Calculated properties

- 4H-carborundum (P63mc), As_{Si}–O_{i} center, charge-state-specific ground-state geometry: DD-r2SCAN (remark: not checked against measurements) lowest principal value of the elastic dipole tensor for q = -1, E_F = E_VBM (positive = expansive) 14.0 eV, elastic dipole tensor, middle principal component, q = -1, E_F at VBM, positive if the defect expands the lattice 15.4 eV, maximum eigenvalue of the elastic dipole tensor P_ij for q = -1 and E_F = E_VBM (positive = expansive) 21.9 eV
- w-aluminium nitride, Si_{Al}–N_{i} center, charge-state-specific ground-state geometry: DD-r2SCAN (remark: not checked against measurements) P_min (q = 0), lowest principal value of the elastic dipole tensor P_ij (P > 0 for expansion) 3.7 eV, middle principal value of the elastic dipole tensor P_ij at q = 0 (positive = expands the crystal) 4.0 eV, P_1 in the 0 charge state (elastic dipole principal values ordered P_1 ≥ P_2 ≥ P_3, positive for dilatation of the crystal) 21.1 eV
- baddeleyite-type hafnium(IV) oxide, Hf_{i} center, charge-state-specific ground-state geometry: HSE06 (remark: not checked against measurements) lowest principal value of the elastic dipole tensor for q = +2, E_F = E_VBM (positive = expansive) 10.9 eV, elastic dipole tensor, middle principal component, q = +2, E_F at VBM, positive if the defect expands the lattice 24.6 eV, maximum eigenvalue of the elastic dipole tensor P_ij for q = +2 and E_F = E_VBM (positive = expansive) 25.6 eV
- diamond cubic elemental silicon, Ga_{Si}–C_{i} center, charge-state-specific ground-state geometry: r2SCAN P_min (q = 0), lowest principal value of the elastic dipole tensor P_ij (P > 0 for expansion) -4.1 eV, middle principal value of the elastic dipole tensor P_ij at q = 0 (positive = expands the crystal) 8.5 eV, P_1 in the 0 charge state (elastic dipole principal values ordered P_1 ≥ P_2 ≥ P_3, positive for dilatation of the crystal) 15.3 eV
- theta-Al2O3 (C2/m), F on O's site next to interstitial H, in its lowest form at each charge: HSE06 (remark: not checked against measurements) P_min (q = 0), lowest principal value of the elastic dipole tensor P_ij (P > 0 for expansion) 2.8 eV, middle principal value of the elastic dipole tensor P_ij at q = 0 (positive = expands the crystal) 7.9 eV, P_1 in the 0 charge state (elastic dipole principal values ordered P_1 ≥ P_2 ≥ P_3, positive for dilatation of the crystal) 11.9 eV